With r²SCAN+rVV10, we obtain for the reaction Si-Si + HCl → Si-Cl + H-Si of one molecule with one Si-Si bond in hydrogenated amorphous silicon (a-Si:H) containing 10% hydrogen (H₁₂Si₁₀₈ supercell) (mean over 2 typical bonds) (remark: barely checked against measurements; a learned potential made the glass; some cells of the glass have a lower form; probably about 0.2 eV too low, to judge by coupled cluster on molecules; many such bonds gave no path; the molecule may have easier ways to react; at some sites the attacked bond doesn't fully break) a transition-state energy (relative to the free gas and the empty glass) of 0.80 eV.

Calculations on the reaction Si-O + CH3OH → Si-OCH3 + H-O of one molecule with one Si-O bond in OSG (SiCOH) with one methyl group per Si atom (modeled as Si₂₂C₂₂O₃₃H₆₆) (lowest found in a search over such bonds) with r²SCAN on r²SCAN+rVV10 geometries (remark: barely checked against measurements; the glass is a bond-switching model; probably about 0.2 eV too low, to judge by coupled cluster on molecules) yield a transition-state energy (relative to the free gas and the empty glass) of 1.29 eV.